Computed values

Crystal; Space group; Case; experiment; Functional; Result
Cu2VO5; P-1; -; -; DFT-r2SCAN; heat of formation -1.47 eV per atom
Ga3Al10O17; C2/m; -; -; the RPA on the rivals' mixture (on r2SCAN's orbitals); RPA energy relative to competing phases 114 meV atom⁻¹
Sc15Ge9Si; P63mc; no spin; -; DFT-r2SCAN; "D_calc 4.51 g/cm3; cohesive energy per atom 4.88 eV per atom; total DOS at the Fermi energy 0.566 per eV per atom"
tetragonal SrV4N4; I4/m; double counting: fixed, bands: r2scan, kelvin: 600; -; r2SCAN+DMFT at 600 K with a fixed double counting; minimum of the magnetic-ion character at the VBM and at the CBM (DMFT, 0 if gapless or if the gap is set by a wide band) 0.00 %
S; P21; -; S (monoclinic, P21/c): formation enthalpy 0.3 kJ/mol (298 K); rev-vdW-DF2; heat of formation 0.01 eV per atom
orthorhombic FeRu2RhAl5(010); Cmcm; -; -; DFT-r2SCAN; surface energy γ 1.46 J/m²
tetragonal SnWO3; P4/nmm; -; -; r2SCAN+rVV10; "D_calc 6.28 g/cm3; formation energy ΔE_cp relative to the most competing phases 250 meV atom⁻¹; cohesive energy per atom 5.74 eV per atom; total DOS at the Fermi energy 0.17 per eV per atom"
tetragonal Sn(OH)Br; P4_2/nmc; -; -; r2SCAN+rVV10; calculated band gap E_g 3.01 eV